Relaxed structures from a DFT study of interstitial H in amorphous In-Si-Zn oxide (In:Si:Zn = 3:1:2)

They can include metastable forms and reference structures, such as a clean host or a free molecule. Learned potentials proposed many of the starting structures, and made any amorphous part.

A periodic cell (HIn30O85Si10Zn20, charge -1), relaxed in r2SCAN:
146
Lattice="12.2445 0 0 0 12.2445 0 0 0 12.2445" pbc="T T T"
O 11.302 0.969 0.106
Zn 4.979 10.816 0.125
Si 11.72 2.551 0.15
Zn 1.18 5.302 0.26
O 6.271 7 0.466
O 3.556 7.325 0.484
Zn 9.467 11.983 0.599
In 8.404 3.357 0.729
O 0.995 11.451 0.659
O 8.649 5.396 0.756
Si 2.116 8.065 0.794
O 4.237 4.397 0.865
In 7.148 8.984 0.921
O 5.095 0.292 1.125
O 8.092 10.805 1.218
In 2.829 0.161 1.288
O 6.613 2.451 1.31
H 1.882 4.578 1.479
O 1.07 7.022 1.455
O 10.48 7.555 1.52
O 11.63 3.234 1.59
In 4.926 6.176 1.823
O 2.286 9.296 1.845
O 5.37 9.869 1.803
In 4.739 2.833 2.29
Zn 1.276 3.284 2.306
O 2.741 1.985 2.37
In 8.817 6.603 2.389
O 10.457 11.813 2.461
O 8.728 3.317 2.886
O 7.946 8.532 2.896
Zn 7.617 1.712 3.031
In 11.859 7.281 3.038
Zn 0.836 10.11 3.007
In 9.065 10.355 3.116
In 5.698 11.744 3.086
O 5.494 4.626 3.221
O 3.462 11.585 3.152
In 3.895 9.355 3.29
O 4.831 7.438 3.532
O 0.678 11.998 3.478
O 7.802 12.118 3.596
Si 11.334 0.211 3.702
O 5.684 1.578 3.683
O 11.438 9.248 3.701
In 10.637 3.685 3.804
O 0.459 4.194 3.835
O 10.297 5.944 3.833
O 11.321 1.771 3.896
Zn 7.24 4.285 4.04
O 2.889 5.019 4.11
O 7.58 6.184 4.059
Zn 6.562 8.185 4.406
O 2.188 9.529 4.511
O 0.848 6.712 4.626
O 5.499 10.059 4.622
In 2.26 0.479 4.655
Si 1.428 5.15 4.694
Zn 4.53 5.756 4.657
O 10.773 11.775 5.067
O 8.838 10.049 5.352
Zn 8.505 12.064 5.441
Zn 6.054 1.994 5.546
In 8.993 6.608 5.525
O 7.618 3.196 5.553
In 10.944 9.83 5.806
O 3.953 0.4 5.868
O 10.552 3.759 5.941
O 1.679 2.027 6.03
O 4.73 3.298 6.086
Si 1.897 9.779 6.061
O 6.658 0.291 6.195
O 1.163 4.893 6.313
O 7.223 7.825 6.258
O 10.46 7.794 6.428
In 5.131 11.053 6.439
O 1.578 11.345 6.369
O 4.845 5.957 6.529
O 0.56 9.011 6.525
In 0.265 6.936 6.678
In 12.223 2.974 6.882
O 3.247 9.321 6.909
Zn 7.956 9.456 7.008
O 9.125 0.545 7.116
In 3.433 1.938 7.205
In 8.804 3.6 7.196
Si 4.828 4.484 7.193
O 8.627 5.763 7.403
Zn 6.675 6.512 7.696
O 11.74 1.087 7.815
O 11.065 10.887 7.881
Si 10.403 0.162 8.008
O 6.664 10.588 7.95
O 6.174 4.527 8.105
In 7.088 0.467 8.244
O 3.57 4.046 8.182
Zn 2.045 5.183 8.176
O 1.864 7.053 8.202
In 0.968 11.873 8.341
O 11.604 6.246 8.414
O 5.123 1.561 8.51
In 9.815 7.274 8.534
Si 3.28 9.539 8.559
O 4.154 10.943 8.611
O 7.751 2.327 8.735
O 10.218 3.283 8.706
O 8.913 9.178 8.746
O 0.752 3.779 8.815
O 2.431 1.109 8.97
O 1.779 9.915 9.08
O 3.982 8.43 9.44
O 9.809 0.158 9.543
O 6.718 7.13 9.625
In 6.012 3.174 9.677
Zn 5.8 10.523 9.682
In 11.236 4.702 9.82
In 0.804 7.616 9.847
Zn 10.422 10.295 9.843
Zn 4.178 0.442 9.907
In 2.044 2.818 10.124
O 11.185 8.498 10.079
Zn 7.692 8.756 10.136
In 9.251 2.127 10.21
O 9.552 6.062 10.281
O 6.23 0.094 10.438
O 0.474 11.821 10.417
O 5.104 5.329 10.789
O 4.198 2.846 10.915
O 7.568 3.782 10.987
O 2.508 4.805 11.026
In 4.95 7.462 10.956
Zn 1.917 10.497 11.079
In 7.62 5.914 11.206
O 12.22 6.059 11.207
O 5.966 9.441 11.248
O 10.625 3.305 11.429
Si 4.005 4.388 11.505
O 3.418 11.627 11.497
O 1.604 8.629 11.585
O 0.992 2.571 11.848
In 10.492 7.373 11.752
O 8.508 8.145 11.752
O 10.748 10.807 11.801
Si 12.018 11.817 11.881
O 8.583 1.359 12.096
Zn 6.604 0.929 12.23

A periodic cell (HIn30O85Si10Zn20, charge -1), relaxed in HSE06:
146
Lattice="12.2445 0 0 0 12.2445 0 0 0 12.2445" pbc="T T T"
Zn 4.98 10.797 0.136
O 11.32 0.986 0.163
Si 11.718 2.573 0.156
Zn 1.186 5.312 0.258
O 6.262 7.023 0.442
O 3.562 7.345 0.483
Zn 9.479 11.961 0.587
In 8.376 3.363 0.719
O 1.022 11.478 0.657
O 4.265 4.432 0.84
O 8.586 5.397 0.763
Si 2.126 8.079 0.801
In 7.141 8.988 0.905
O 5.117 0.266 1.13
O 8.048 10.829 1.188
In 2.856 0.188 1.278
O 6.608 2.444 1.3
H 1.917 4.651 1.515
O 1.081 7.039 1.458
O 10.507 7.487 1.516
O 11.656 3.301 1.571
In 4.936 6.203 1.802
O 5.37 9.864 1.817
O 2.302 9.301 1.857
O 2.792 2.041 2.228
In 4.753 2.865 2.267
Zn 1.307 3.317 2.278
In 8.84 6.593 2.385
O 10.461 11.662 2.463
O 8.708 3.349 2.873
O 7.946 8.527 2.861
Zn 7.614 1.729 3.019
In 11.877 7.257 3.042
Zn 0.855 10.124 3.016
In 8.952 10.377 3.106
In 5.665 11.777 3.095
O 5.487 4.656 3.199
O 3.441 11.619 3.158
In 3.904 9.369 3.295
O 4.819 7.443 3.522
O 0.66 12.027 3.487
O 7.775 12.134 3.6
Si 11.292 0.159 3.681
O 5.68 1.607 3.673
O 11.53 9.192 3.73
O 11.09 1.705 3.751
In 10.628 3.667 3.809
O 10.298 5.923 3.839
O 0.466 4.082 3.887
Zn 7.239 4.315 4.022
O 7.6 6.212 4.048
O 2.865 4.969 4.157
Zn 6.56 8.163 4.393
O 2.222 9.555 4.536
Zn 4.493 5.764 4.64
O 0.816 6.636 4.641
O 5.495 10.087 4.619
In 2.225 0.398 4.73
Si 1.403 5.085 4.729
O 10.798 11.756 5.083
O 8.843 10.049 5.327
Zn 8.513 12.062 5.448
Zn 6.078 2.025 5.533
In 8.994 6.615 5.521
O 7.621 3.244 5.557
In 10.954 9.802 5.763
O 3.934 0.37 5.898
O 10.566 3.68 5.941
O 1.668 1.984 6.059
O 4.726 3.286 6.095
Si 1.901 9.755 6.086
O 6.661 0.318 6.197
O 7.23 7.826 6.249
O 1.138 4.863 6.346
O 10.456 7.79 6.42
In 5.16 11.068 6.439
O 1.564 11.313 6.405
O 4.848 5.945 6.511
O 0.56 8.982 6.515
In 0.257 6.92 6.688
In 12.232 2.961 6.921
O 3.24 9.299 6.935
Zn 7.972 9.45 7.006
O 9.127 0.519 7.131
In 3.441 1.937 7.205
In 8.824 3.6 7.188
Si 4.819 4.481 7.187
O 8.633 5.757 7.382
Zn 6.673 6.503 7.685
O 11.737 1.079 7.828
O 6.686 10.609 7.937
O 11.071 10.885 7.907
Si 10.405 0.151 8.025
O 6.154 4.533 8.107
In 7.091 0.485 8.238
O 3.559 4.049 8.164
Zn 2.03 5.175 8.2
O 1.824 7.043 8.232
O 11.574 6.223 8.4
In 0.972 11.891 8.361
O 5.13 1.571 8.505
In 9.81 7.254 8.528
Si 3.281 9.554 8.573
O 4.176 10.939 8.603
O 7.76 2.334 8.732
O 10.207 3.296 8.717
O 8.923 9.146 8.743
O 0.743 3.765 8.841
O 2.441 1.126 8.972
O 1.79 9.956 9.093
O 3.956 8.44 9.462
O 9.812 0.174 9.553
O 6.727 7.126 9.625
In 6.016 3.175 9.662
Zn 5.817 10.547 9.675
In 11.23 4.702 9.826
Zn 10.459 10.284 9.836
Zn 4.187 0.447 9.902
In 0.805 7.612 9.88
In 2.049 2.818 10.136
O 11.194 8.481 10.096
Zn 7.712 8.736 10.146
In 9.251 2.128 10.208
O 9.544 6.068 10.289
O 6.244 0.111 10.418
O 0.493 11.87 10.432
O 5.089 5.364 10.766
O 4.211 2.875 10.895
In 4.956 7.477 10.945
O 7.545 3.791 10.984
O 2.508 4.804 11.023
Zn 1.918 10.518 11.096
In 7.61 5.912 11.199
O 12.214 6.057 11.201
O 5.981 9.448 11.229
O 10.617 3.299 11.426
Si 4.012 4.411 11.488
O 3.436 11.632 11.503
O 1.609 8.64 11.595
O 0.978 2.594 11.834
In 10.486 7.365 11.75
O 8.525 8.159 11.772
O 10.778 10.836 11.786
Si 12.039 11.852 11.893
O 8.597 1.371 12.1
Zn 6.627 0.901 12.234

A periodic cell (HIn30O85Si10Zn20, charge -1), relaxed in r2SCAN:
146
Lattice="12.2445 0 0 0 12.2445 0 0 0 12.2445" pbc="T T T"
Zn 5.04 10.859 0.112
O 11.59 0.985 0.249
Zn 0.89 5.165 0.34
H 10.652 3.59 0.366
O 6.259 6.952 0.444
O 3.547 7.247 0.518
Zn 9.377 11.984 0.636
Si 2.067 7.876 0.821
O 0.962 11.199 0.772
In 8.117 3.903 0.95
O 4.129 4.35 0.947
In 7.138 8.922 0.977
In 2.838 0.275 1.142
O 5.101 0.37 1.093
O 0.215 3.443 1.1
O 8.105 10.71 1.287
O 6.608 2.547 1.369
O 1.057 6.756 1.462
O 10.407 7.277 1.458
In 4.912 6.143 1.837
O 5.366 9.869 1.781
O 2.164 9.051 1.929
In 8.634 6.403 2.348
In 4.698 2.837 2.403
O 10.417 11.918 2.444
O 2.712 1.929 2.704
Zn 1.017 2.829 2.847
Zn 0.763 10.23 2.776
Zn 7.638 1.692 2.935
O 7.981 8.46 2.94
O 8.706 3.336 3.046
In 11.717 7.341 3.021
O 3.46 11.556 2.978
In 9.093 10.342 3.15
In 5.708 11.73 3.052
In 3.836 9.367 3.249
O 5.469 4.625 3.284
O 11.496 1.979 3.499
O 4.8 7.46 3.513
O 0.657 12.071 3.465
Si 11.343 0.356 3.606
O 11.313 9.371 3.597
O 7.813 12.131 3.604
O 5.708 1.552 3.7
O 0.306 4.404 3.719
O 2.81 5.157 3.944
O 10.187 6.001 3.917
In 10.488 3.795 4.078
Zn 7.181 4.305 4.222
O 7.474 6.203 4.198
Zn 6.516 8.194 4.402
In 2.38 0.475 4.52
O 2.156 9.73 4.468
Si 1.361 5.316 4.558
Zn 4.457 5.791 4.647
O 0.789 6.877 4.55
O 5.476 10.08 4.596
O 10.751 12.083 5.031
O 8.901 10.194 5.405
Zn 6.133 1.983 5.548
In 8.93 6.776 5.548
Zn 8.558 12.213 5.469
O 7.679 3.214 5.701
O 4.002 0.38 5.81
In 10.974 10.031 5.791
O 1.765 2.091 5.882
O 4.792 3.302 6.036
Si 1.883 9.894 6.025
O 10.583 3.645 6.125
O 1.163 5.018 6.169
O 6.716 0.316 6.264
O 7.197 7.965 6.296
O 10.444 7.922 6.434
In 5.191 11.063 6.44
O 1.578 11.441 6.414
O 4.875 5.955 6.501
O 0.529 9.119 6.455
In 0.232 7.038 6.639
In 0.148 2.989 6.857
O 3.202 9.332 6.858
Zn 8.001 9.568 7.049
In 3.47 1.916 7.144
O 9.142 0.717 7.2
Si 4.893 4.473 7.159
In 8.774 3.642 7.399
O 8.629 5.838 7.415
Zn 6.654 6.584 7.669
O 11.802 1.187 7.89
O 11.055 11.015 7.853
Zn 2.162 5.279 7.978
O 6.675 10.645 8.01
Si 10.429 0.309 8.072
O 3.616 4.062 8.121
O 6.225 4.542 8.096
O 1.873 7.127 8.116
In 7.077 0.54 8.342
O 11.616 6.313 8.399
In 0.95 11.856 8.406
O 5.119 1.609 8.494
In 9.823 7.336 8.531
Si 3.253 9.543 8.504
O 4.113 10.96 8.539
O 0.896 3.911 8.617
O 8.92 9.243 8.8
O 2.432 1.098 8.916
O 7.743 2.353 9.03
O 10.133 3.356 8.956
O 1.76 9.874 9.083
O 4 8.475 9.404
O 9.899 0.233 9.624
O 6.648 7.193 9.587
In 5.944 3.263 9.728
Zn 5.693 10.524 9.682
In 11.376 4.707 9.818
In 0.804 7.64 9.784
Zn 4.144 0.464 9.908
Zn 10.411 10.401 9.861
In 1.984 2.793 10.041
O 11.218 8.609 10.063
Zn 7.63 8.848 10.133
O 9.575 6.12 10.281
O 6.125 0.088 10.46
In 9.33 2.185 10.492
O 0.467 11.673 10.51
O 12.204 2.873 10.807
O 4.751 5.409 10.767
O 4.191 2.877 10.895
In 4.879 7.484 10.966
In 7.632 6.079 11.095
Zn 1.932 10.37 11.132
O 7.296 4.051 11.173
O 12.197 6.128 11.154
O 5.977 9.429 11.247
O 2.27 4.553 11.294
O 3.433 11.508 11.47
Si 3.858 4.349 11.584
O 1.576 8.497 11.622
In 10.521 7.477 11.694
O 8.474 8.11 11.736
O 10.672 10.839 11.888
O 9.908 3.751 12.01
Si 12.03 11.712 11.993
O 8.508 1.267 12.143
O 1.865 1.709 12.105
Zn 6.585 1.037 12.221
Si 0.339 2.251 12.242

A periodic cell (HIn30O85Si10Zn20, charge -1), relaxed in HSE06:
146
Lattice="12.2445 0 0 0 12.2445 0 0 0 12.2445" pbc="T T T"
Zn 5.056 10.865 0.11
O 11.606 0.993 0.239
Zn 0.882 5.17 0.343
H 10.606 3.53 0.378
O 6.247 6.968 0.439
O 3.551 7.259 0.527
Zn 9.401 11.951 0.623
Si 2.072 7.883 0.826
O 0.988 11.223 0.761
O 4.153 4.357 0.933
In 8.089 3.95 0.963
In 7.139 8.915 0.986
In 2.851 0.284 1.133
O 5.109 0.377 1.096
O 0.22 3.44 1.106
O 8.152 10.664 1.285
O 6.631 2.55 1.364
O 1.054 6.771 1.459
O 10.414 7.238 1.457
In 4.919 6.152 1.826
O 5.386 9.887 1.79
O 2.173 9.057 1.931
In 4.718 2.847 2.392
In 8.641 6.405 2.365
O 10.421 11.913 2.46
O 2.731 1.937 2.695
Zn 0.775 10.23 2.795
Zn 7.651 1.689 2.921
Zn 1.018 2.828 2.851
O 7.986 8.453 2.936
In 11.704 7.339 3.025
O 3.464 11.567 2.969
O 8.712 3.34 3.061
In 5.697 11.746 3.057
In 3.848 9.378 3.243
In 9.091 10.343 3.152
O 5.463 4.636 3.272
O 11.495 1.969 3.516
O 4.803 7.469 3.498
O 0.664 12.073 3.479
Si 11.348 0.348 3.617
O 11.315 9.36 3.59
O 7.801 12.122 3.593
O 5.718 1.567 3.69
O 0.298 4.392 3.741
O 10.182 5.995 3.926
O 2.785 5.174 3.969
In 10.487 3.785 4.088
Zn 7.189 4.313 4.218
O 7.488 6.208 4.207
Zn 6.522 8.19 4.4
In 2.391 0.482 4.512
O 2.176 9.734 4.47
Si 1.337 5.322 4.575
Zn 4.443 5.805 4.637
O 0.752 6.872 4.56
O 5.464 10.1 4.601
O 10.76 12.063 5.035
O 8.906 10.185 5.398
Zn 6.14 1.999 5.543
Zn 8.547 12.195 5.472
In 8.934 6.771 5.557
O 7.677 3.237 5.722
O 3.995 0.39 5.806
In 10.97 10.022 5.784
O 1.768 2.085 5.886
O 4.789 3.303 6.041
Si 1.885 9.891 6.023
O 10.591 3.615 6.128
O 1.137 5.034 6.183
O 6.712 0.33 6.269
O 7.209 7.959 6.295
O 10.44 7.916 6.441
O 0.523 9.12 6.426
In 5.194 11.086 6.432
O 1.592 11.432 6.424
O 4.877 5.95 6.491
In 0.226 7.051 6.655
In 0.155 2.973 6.854
O 3.184 9.305 6.86
In 3.473 1.924 7.139
Zn 8.001 9.559 7.058
O 9.138 0.685 7.211
Si 4.883 4.475 7.156
In 8.792 3.64 7.399
O 8.634 5.829 7.413
Zn 6.646 6.581 7.667
O 11.802 1.174 7.872
O 11.063 11.005 7.855
Zn 2.142 5.28 7.977
O 6.673 10.655 7.999
Si 10.436 0.294 8.069
O 3.6 4.07 8.102
O 6.203 4.55 8.104
O 1.845 7.13 8.153
In 7.058 0.544 8.343
O 11.601 6.308 8.397
In 0.961 11.867 8.4
O 5.119 1.625 8.484
In 9.815 7.319 8.536
Si 3.245 9.556 8.492
O 4.103 10.972 8.494
O 0.885 3.896 8.614
O 8.925 9.216 8.806
O 2.431 1.122 8.911
O 7.74 2.343 9.038
O 10.113 3.357 8.976
O 1.764 9.894 9.08
O 4.02 8.527 9.413
O 9.927 0.233 9.621
O 6.644 7.197 9.589
In 5.951 3.266 9.718
Zn 5.665 10.514 9.661
In 11.377 4.7 9.799
In 0.788 7.627 9.815
Zn 4.14 0.47 9.894
Zn 10.443 10.391 9.854
In 1.983 2.803 10.045
O 11.214 8.585 10.091
Zn 7.641 8.839 10.151
O 9.56 6.111 10.283
O 6.103 0.081 10.437
In 9.327 2.154 10.489
O 0.49 11.691 10.5
O 12.213 2.894 10.816
O 4.713 5.452 10.759
O 4.198 2.909 10.873
In 4.878 7.505 10.967
In 7.617 6.085 11.086
O 12.179 6.11 11.148
Zn 1.941 10.375 11.13
O 7.246 4.079 11.189
O 5.992 9.438 11.241
O 2.268 4.546 11.305
O 3.446 11.51 11.475
Si 3.859 4.369 11.576
O 1.59 8.495 11.622
In 10.502 7.444 11.698
O 8.47 8.084 11.752
O 10.715 10.843 11.876
O 9.858 3.69 12.033
Si 12.059 11.729 11.981
O 8.499 1.193 12.096
O 1.872 1.717 12.101
Zn 6.588 1.034 12.21
Si 0.349 2.261 12.243

A periodic cell (In30O85Si10Zn20), relaxed in r2SCAN:
145
Lattice="12.2445 0 0 0 12.2445 0 0 0 12.2445" pbc="T T T"
Zn 4.919 10.745 0.132
O 11.559 0.958 0.193
Zn 0.854 5.146 0.365
In 8.367 3.262 0.62
O 3.758 7.269 0.593
Zn 9.381 11.976 0.623
O 0.933 11.14 0.72
Si 2.214 7.852 0.796
O 4.147 4.359 1.003
O 6.925 6.527 1.039
In 7.154 8.972 1.005
In 2.789 0.248 1.148
O 5.05 0.291 1.064
O 0.261 3.429 1.098
O 8.004 10.822 1.311
O 6.625 2.409 1.378
O 1.13 6.79 1.417
O 10.34 6.988 1.421
O 2.25 9.089 1.829
O 5.369 9.818 1.794
In 5.035 6.095 1.924
In 4.689 2.81 2.391
O 10.411 11.927 2.399
In 8.582 6.571 2.472
O 2.716 1.92 2.718
Zn 0.774 10.212 2.727
Zn 1.032 2.843 2.824
O 8.714 3.554 2.791
Zn 7.598 1.801 3.035
In 11.717 7.305 2.969
O 7.984 8.578 2.997
O 3.46 11.548 2.992
In 5.71 11.741 3.022
In 9.066 10.445 3.178
In 3.835 9.358 3.256
O 11.475 1.976 3.449
O 5.428 4.569 3.36
O 0.673 12.083 3.392
O 11.303 9.331 3.495
Si 11.357 0.353 3.559
O 4.821 7.457 3.57
O 7.823 12.218 3.639
O 5.675 1.541 3.709
O 0.301 4.433 3.668
O 10.158 6.032 3.923
In 10.493 3.815 3.957
O 2.793 5.166 4.001
Zn 7.138 4.302 4.212
O 7.443 6.199 4.184
O 2.085 9.672 4.376
In 2.359 0.518 4.528
O 0.745 6.88 4.541
Zn 6.49 8.264 4.465
Si 1.326 5.327 4.566
O 5.479 10.111 4.593
Zn 4.419 5.804 4.71
O 10.77 12.028 4.965
O 8.879 10.206 5.414
Zn 8.537 12.236 5.486
Zn 6.051 1.938 5.571
O 7.705 3.104 5.553
In 8.919 6.734 5.568
In 10.956 9.987 5.743
O 4.005 0.449 5.802
O 1.709 2.104 5.93
Si 1.84 9.872 5.935
O 10.56 3.632 5.997
O 4.791 3.3 6.09
O 1.096 5.035 6.176
O 6.713 0.319 6.325
O 7.217 7.938 6.309
O 1.568 11.422 6.334
O 10.426 7.887 6.45
O 0.508 9.091 6.408
In 5.176 11.104 6.425
O 4.918 5.944 6.55
In 0.208 7.021 6.668
O 3.173 9.318 6.747
In 0.055 3.003 6.935
Zn 8.008 9.556 7.061
O 9.173 0.745 7.155
In 3.426 1.938 7.174
Si 4.901 4.462 7.215
In 8.796 3.544 7.286
O 8.601 5.76 7.395
Zn 6.652 6.553 7.683
O 11.029 10.932 7.767
O 11.814 1.103 7.851
Si 10.445 0.223 7.983
Zn 2.125 5.257 7.966
O 6.654 10.587 8.02
O 6.238 4.496 8.145
O 1.88 7.121 8.148
O 3.617 4.081 8.17
In 7.06 0.473 8.407
Si 3.23 9.596 8.369
O 4.064 11.029 8.402
In 0.988 11.851 8.366
O 5.115 1.58 8.545
O 11.594 6.272 8.458
In 9.789 7.268 8.517
O 0.905 3.911 8.639
O 10.279 3.28 8.721
O 8.917 9.179 8.818
O 2.427 1.103 8.937
O 7.798 2.303 9.029
O 1.773 9.88 9.019
O 4.175 8.617 9.2
O 9.904 0.12 9.54
O 6.591 7.16 9.62
Zn 5.605 10.383 9.644
In 5.981 3.174 9.745
In 0.754 7.501 9.814
Zn 10.435 10.346 9.832
Zn 4.115 0.384 9.879
In 11.231 4.625 9.956
In 2.031 2.837 10.064
O 11.246 8.588 10.137
Zn 7.599 8.797 10.124
In 9.521 2.062 10.313
O 9.455 6.121 10.288
O 6.117 12.176 10.44
O 0.411 11.593 10.459
O 0.02 2.825 10.761
In 4.696 7.529 10.813
O 4.191 2.959 10.903
O 4.831 5.51 10.933
In 7.526 6.007 11.129
Zn 1.889 10.316 11.077
O 12.115 6.094 11.207
O 7.133 4.027 11.288
O 2.307 4.651 11.317
O 5.888 9.28 11.309
O 3.401 11.448 11.424
O 1.86 8.366 11.503
O 9.968 3.638 11.649
Si 3.881 4.402 11.643
In 10.438 7.445 11.683
O 8.408 8.134 11.764
O 10.631 10.815 11.879
O 8.493 1.228 12.025
Si 12.001 11.68 11.954
O 1.839 1.671 12.12
Zn 6.566 0.842 12.213
Si 0.303 2.247 12.235
